{"formula": "wurtzite AlN", "sg": "P63mc", "case": "vacancy of Al next to a vacancy of N, charge +1, spin 1/2, about C1 symmetry, nucleus: Al with 4 N at 1.87 to 1.89 Å, 1.88 Å from the atom with the most spin", "xc": "r²SCAN on HSE06 geometries", "remark": "the isotropic part lacks core polarization", "isotropic ²⁷Al hyperfine coupling a [MHz]": -25.4, "axial ²⁷Al hyperfine coupling b (A∥ = a + 2b) [MHz]": 1.50}
{"formula": "sapphire (aluminium oxide)", "case": "Al vacancy (VAl), charge 0, spin 3/2, about C3 symmetry, nucleus: Al with 6 O at 1.84 to 1.99 Å, 1.87 Å from the atom with the most spin, mean of 3 alike", "xc": "PBEsol on HSE06 geometries", "remark": "the ground state is unsure; the isotropic part lacks core polarization", "isotropic ²⁷Al hyperfine coupling a [MHz]": -5.61, "axial ²⁷Al hyperfine coupling b (A∥ = a + 2b) [MHz]": 0.32}